Calculated properties

Formula & System & Method & Remark & Result \\
\hline
wurtzite ZnS with Mg on 8.33% of the cation sites & stress-free, one quasi-random Zn44Mg4S48 cell, single domain & HSE06 & not checked against measurements & elastic stiffness constant C$_{11}$ 119 GPa; elastic stiffness constant C$_{12}$ 55 GPa; elastic stiffness constant C$_{13}$ 43 GPa; elastic stiffness constant C$_{33}$ 137 GPa; elastic stiffness constant C$_{44}$ 28 GPa \\
wurtzite AlN co-doped with B (12.5% of cation sites) and Y (12.5% of cation sites) & fully relaxed, single Al$_{36}$B$_6$Y$_6$N$_{48}$ SQS, single domain & r2SCAN+rVV10 & not checked against measurements & elastic stiffness constant C$_{11}$ 295 GPa; elastic stiffness constant C$_{12}$ 130 GPa; elastic stiffness constant C$_{13}$ 121 GPa; elastic stiffness constant C$_{33}$ 277 GPa; elastic stiffness constant C$_{44}$ 88 GPa \\
wz-AlN with Sc on 16.7% of all cation sites, ordered into alternate cation layers along c & monodomain state, Al$_{40}$Sc$_8$N$_{48}$ cell at its equilibrium lattice parameters & r2SCAN & - & elastic stiffness constant C$_{11}$ 352 GPa; elastic stiffness constant C$_{12}$ 139 GPa; elastic stiffness constant C$_{13}$ 120 GPa; elastic stiffness constant C$_{33}$ 300 GPa; elastic stiffness constant C$_{44}$ 106 GPa \\
wurtzite Ga$_{0.75}$Sc$_{0.25}$N containing 8.33 at.% lanthanum relative to total cations & fully relaxed, single Ga$_{32}$Sc$_{12}$La$_4$N$_{48}$ SQS, single domain & HSE06 & not checked against measurements & elastic stiffness constant C$_{11}$ 257 GPa; elastic stiffness constant C$_{12}$ 133 GPa; elastic stiffness constant C$_{13}$ 111 GPa; elastic stiffness constant C$_{33}$ 228 GPa; elastic stiffness constant C$_{44}$ 70 GPa \\
wurtzite AlN co-doped with Mg (16.7% of cation sites) and Ti (16.7% of cation sites) & (0001) monodomain film, in-plane biaxial strain 0%, a single quasi-random Al$_{32}$Mg$_8$Ti$_8$N$_{48}$ configuration & LDA & not checked against measurements & elastic stiffness constant C$_{11}$ 325 GPa; elastic stiffness constant C$_{12}$ 145 GPa; elastic stiffness constant C$_{13}$ 127 GPa; elastic stiffness constant C$_{33}$ 241 GPa; elastic stiffness constant C$_{44}$ 97 GPa \\
ZrO$_2$, polar orthorhombic phase (Pca21) & monodomain (001) film at a biaxial strain of -2%, Voigt axes set with 1 on the long axis and 3 on the polarization vector counted from the fluorite structure & r2SCAN+rVV10 & not checked against measurements & elastic stiffness constant C$_{11}$ 450 GPa; elastic stiffness constant C$_{22}$ 394 GPa; elastic stiffness constant C$_{33}$ 405 GPa; elastic stiffness constant C$_{23}$ 147 GPa; elastic stiffness constant C$_{13}$ 138 GPa; elastic stiffness constant C$_{12}$ 200 GPa \\
Hf$_{0.5}$Zr$_{0.5}$O$_2$:(Al,F) in the polar Pca2₁ phase, 12.5% cation-site Al and 6.25% anion-site F & unstressed, one Hf$_{14}$Zr$_{14}$Al$_4$O$_{60}$F$_4$ special quasi-random structure, single-domain, long axis labelled 1, positive 3 along the polarization relative to the fluorite parent phase & PBEsol & not checked against measurements; a more distorted form of the stress-free polar phase is lower & elastic stiffness constant C$_{11}$ 281 GPa; elastic stiffness constant C$_{22}$ 356 GPa; elastic stiffness constant C$_{33}$ 360 GPa; elastic stiffness constant C$_{23}$ 123 GPa; elastic stiffness constant C$_{13}$ 80 GPa; elastic stiffness constant C$_{12}$ 114 GPa \\
wurtzite ZnO co-doped with Li (25% of cation sites) and Al (25% of cation sites) & fully relaxed, single Zn$_{24}$Li$_{12}$Al$_{12}$O$_{48}$ SQS, single domain & HSE06 & not checked against measurements & elastic stiffness constant C$_{11}$ 173 GPa; elastic stiffness constant C$_{12}$ 79 GPa; elastic stiffness constant C$_{13}$ 73 GPa; elastic stiffness constant C$_{33}$ 175 GPa; elastic stiffness constant C$_{44}$ 47 GPa \\
wurtzite GaN co-doped with Mg (4.17% of cation sites) and Zr (4.17% of cation sites) & fully relaxed, single Ga$_{44}$Mg$_2$Zr$_2$N$_{48}$ SQS, single domain & r2SCAN+rVV10 & not checked against measurements & elastic stiffness constant C$_{11}$ 341 GPa; elastic stiffness constant C$_{12}$ 136 GPa; elastic stiffness constant C$_{13}$ 104 GPa; elastic stiffness constant C$_{33}$ 362 GPa; elastic stiffness constant C$_{44}$ 90 GPa \\
Al,Ti-codoped polar orthorhombic (Pca2_1) ZrO$_2$ with Al on 12.5% and Ti on 6.25% of the cation sites and compensating vacancies on 3.12% of the O sites & unstressed, one Zr$_{26}$Al$_4$Ti$_2$O$_{62}$ special quasi-random structure, single-domain, long axis labelled 1, positive 3 along the polarization relative to the fluorite parent phase & HSE06 & not checked against measurements; the polar phase is strongly distorted & elastic stiffness constant C$_{11}$ 188 GPa; elastic stiffness constant C$_{22}$ 313 GPa; elastic stiffness constant C$_{33}$ 282 GPa; elastic stiffness constant C$_{23}$ 91 GPa; elastic stiffness constant C$_{13}$ 10 GPa; elastic stiffness constant C$_{12}$ 72 GPa \\
polar orthorhombic HfO$_2$ (space group Pca2_1) with 6.25% of the cations replaced by La and 6.25% by Nb & (001) film with ε$_{xx}$ = ε$_{yy}$ = 0% in the film plane, one quasirandom Hf$_{28}$La$_2$Nb$_2$O$_{64}$ supercell, monodomain, index 1 for the long axis, index 3 for the polarization direction relative to fluorite & LDA & not checked against measurements & elastic stiffness constant C$_{11}$ 393 GPa; elastic stiffness constant C$_{22}$ 403 GPa; elastic stiffness constant C$_{33}$ 379 GPa; elastic stiffness constant C$_{23}$ 142 GPa; elastic stiffness constant C$_{13}$ 129 GPa; elastic stiffness constant C$_{12}$ 164 GPa \\
wurtzite AlN containing 16.7 at.% lanthanum relative to total cations & (0001) monodomain film, in-plane biaxial strain -3%, a single quasi-random Al$_{40}$La$_8$N$_{48}$ configuration & r2SCAN & not checked against measurements & elastic stiffness constant C$_{11}$ 316 GPa; elastic stiffness constant C$_{12}$ 165 GPa; elastic stiffness constant C$_{13}$ 111 GPa; elastic stiffness constant C$_{33}$ 350 GPa; elastic stiffness constant C$_{44}$ 71 GPa \\
polar orthorhombic HfO$_2$ (space group Pca2_1) with 3.12% of the cations replaced by In and 3.12% by Nb & unstressed, one Hf$_{30}$InNbO$_{64}$ special quasi-random structure, single-domain, long axis labelled 1, positive 3 along the polarization relative to the fluorite parent phase & PBEsol & not checked against measurements & elastic stiffness constant C$_{11}$ 379 GPa; elastic stiffness constant C$_{22}$ 393 GPa; elastic stiffness constant C$_{33}$ 384 GPa; elastic stiffness constant C$_{23}$ 130 GPa; elastic stiffness constant C$_{13}$ 115 GPa; elastic stiffness constant C$_{12}$ 149 GPa \\
Al,Ce-codoped polar orthorhombic (Pca2_1) ZrO$_2$ with Al on 6.25% and Ce on 3.12% of the cation sites and compensating vacancies on 1.56% of the O sites & unstressed, one Zr$_{29}$Al$_2$CeO$_{63}$ special quasi-random structure, single-domain, long axis labelled 1, positive 3 along the polarization relative to the fluorite parent phase & PBEsol & not checked against measurements & elastic stiffness constant C$_{11}$ 320 GPa; elastic stiffness constant C$_{22}$ 364 GPa; elastic stiffness constant C$_{33}$ 354 GPa; elastic stiffness constant C$_{23}$ 126 GPa; elastic stiffness constant C$_{13}$ 108 GPa; elastic stiffness constant C$_{12}$ 133 GPa \\
HfO$_2$ (Pca2₁) doped with Ce at 9.38% of the cation sublattice & unstressed, one Hf$_{29}$Ce$_3$O$_{64}$ special quasi-random structure, single-domain, long axis labelled 1, positive 3 along the polarization relative to the fluorite parent phase & HSE06 & not checked against measurements & elastic stiffness constant C$_{11}$ 356 GPa; elastic stiffness constant C$_{22}$ 411 GPa; elastic stiffness constant C$_{33}$ 405 GPa; elastic stiffness constant C$_{23}$ 137 GPa; elastic stiffness constant C$_{13}$ 108 GPa; elastic stiffness constant C$_{12}$ 141 GPa \\
ZrO$_2$ (Pca2₁) doped with Ti at 12.5% of the cation sublattice & (001) film with ε$_{xx}$ = ε$_{yy}$ = 0% in the film plane, one quasirandom Zr$_{28}$Ti$_4$O$_{64}$ supercell, monodomain, index 1 for the long axis, index 3 for the polarization direction relative to fluorite & r2SCAN+rVV10 & not checked against measurements & elastic stiffness constant C$_{11}$ 248 GPa; elastic stiffness constant C$_{22}$ 351 GPa; elastic stiffness constant C$_{33}$ 348 GPa; elastic stiffness constant C$_{23}$ 95 GPa; elastic stiffness constant C$_{13}$ 44 GPa; elastic stiffness constant C$_{12}$ 76 GPa \\
wurtzite AlN co-doped with Be (25% of cation sites) and Ti (25% of cation sites) & fully relaxed, single Al$_{24}$Be$_{12}$Ti$_{12}$N$_{48}$ SQS, single domain & HSE06 & not checked against measurements; linear only in small strains & elastic stiffness constant C$_{11}$ 318 GPa; elastic stiffness constant C$_{12}$ 140 GPa; elastic stiffness constant C$_{13}$ 117 GPa; elastic stiffness constant C$_{33}$ 184 GPa; elastic stiffness constant C$_{44}$ 115 GPa \\
wurtzite Al$_{0.67}$Sc$_{0.33}$N containing 16.7 at.% lanthanum relative to total cations & (0001) monodomain film, in-plane biaxial strain -2%, a single quasi-random Al$_{24}$Sc$_{16}$La$_8$N$_{48}$ configuration & r2SCAN+rVV10 & not checked against measurements & elastic stiffness constant C$_{11}$ 210 GPa; elastic stiffness constant C$_{12}$ 130 GPa; elastic stiffness constant C$_{13}$ 117 GPa; elastic stiffness constant C$_{33}$ 221 GPa; elastic stiffness constant C$_{44}$ 60 GPa \\
vacancy-compensated Er-doped Pca2₁ Hf$_{0.5}$Zr$_{0.5}$O$_2$, Er on 6.25% of cation sites and vacancies on 1.56% of O sites & (001) film with ε$_{xx}$ = ε$_{yy}$ = -2% in the film plane, one quasirandom Hf$_{15}$Zr$_{15}$Er$_2$O$_{63}$ supercell, monodomain, index 1 for the long axis, index 3 for the polarization direction relative to fluorite & LDA & not checked against measurements & elastic stiffness constant C$_{11}$ 446 GPa; elastic stiffness constant C$_{22}$ 397 GPa; elastic stiffness constant C$_{33}$ 419 GPa; elastic stiffness constant C$_{23}$ 154 GPa; elastic stiffness constant C$_{13}$ 157 GPa; elastic stiffness constant C$_{12}$ 212 GPa \\
vacancy-compensated Ba-doped Pca2₁ HfO$_2$, Ba on 3.12% of cation sites and vacancies on 1.56% of O sites & (111) film with ε$_{xx}$ = ε$_{yy}$ = +3% in the film plane, one quasirandom Hf$_{31}$BaO$_{63}$ supercell, monodomain, index 1 for the long axis, index 3 for the polarization direction relative to fluorite & LDA & not checked against measurements & elastic stiffness constant C$_{11}$ 288 GPa; elastic stiffness constant C$_{22}$ 356 GPa; elastic stiffness constant C$_{33}$ 360 GPa; elastic stiffness constant C$_{23}$ 107 GPa; elastic stiffness constant C$_{13}$ 78 GPa; elastic stiffness constant C$_{12}$ 101 GPa \\
wz-AlN with B on 16.7% of all cation sites, ordered into alternate cation layers along c & monodomain state, Al$_{40}$B$_8$N$_{48}$ cell at its equilibrium lattice parameters & PBEsol & not checked against measurements & elastic stiffness constant C$_{11}$ 369 GPa; elastic stiffness constant C$_{12}$ 130 GPa; elastic stiffness constant C$_{13}$ 114 GPa; elastic stiffness constant C$_{33}$ 383 GPa; elastic stiffness constant C$_{44}$ 118 GPa \\
vacancy-compensated Be-doped Pca2₁ HfO$_2$, Be on 9.38% of cation sites and vacancies on 4.69% of O sites & unstressed, one Hf$_{29}$Be$_3$O$_{61}$ special quasi-random structure, single-domain, long axis labelled 1, positive 3 along the polarization relative to the fluorite parent phase & r2SCAN & not checked against measurements; the polar phase is strongly distorted; a more distorted form of the stress-free polar phase is lower & elastic stiffness constant C$_{11}$ 318 GPa; elastic stiffness constant C$_{22}$ 369 GPa; elastic stiffness constant C$_{33}$ 368 GPa; elastic stiffness constant C$_{23}$ 116 GPa; elastic stiffness constant C$_{13}$ 102 GPa; elastic stiffness constant C$_{12}$ 115 GPa \\
wz-GaN with Sc on 41.7% of all cation sites, ordered into alternate cation layers along c & monodomain state, Ga$_{28}$Sc$_{20}$N$_{48}$ cell at its equilibrium lattice parameters & r2SCAN & not checked against measurements & elastic stiffness constant C$_{11}$ 275 GPa; elastic stiffness constant C$_{12}$ 124 GPa; elastic stiffness constant C$_{13}$ 118 GPa; elastic stiffness constant C$_{33}$ 234 GPa; elastic stiffness constant C$_{44}$ 62 GPa \\
polar orthorhombic HfO$_2$ (space group Pca2_1) with 6.25% of the cations replaced by La and 6.25% by Nb & unstressed, one Hf$_{28}$La$_2$Nb$_2$O$_{64}$ special quasi-random structure, single-domain, long axis labelled 1, positive 3 along the polarization relative to the fluorite parent phase & HSE06 & not checked against measurements & elastic stiffness constant C$_{11}$ 321 GPa; elastic stiffness constant C$_{22}$ 398 GPa; elastic stiffness constant C$_{33}$ 387 GPa; elastic stiffness constant C$_{23}$ 130 GPa; elastic stiffness constant C$_{13}$ 93 GPa; elastic stiffness constant C$_{12}$ 126 GPa \\